S transport along the (10-13)/[1-210] symmetric tilt grain boundary in hexagonal close-packed Ru
functional: GGA-PBEsol
remark: the same calculation in r2SCAN missed its lab check
segregation energy relative to the most stable site in bulk Ru (negative = favourable): -1.35 eV

Cl diffusion along the coincidence interface of Ru(0001) with Si-terminated 3C-SiC(111), matched at 4:3 surface cells, rotated by 30°, SiC strained by 1.4% and 1.4%
functional: GGA-PBEsol
remark: the same calculation in r2SCAN missed its lab check; an idealized interface
segregation energy relative to the most stable site in bulk Ru (negative = favourable): -1.69 eV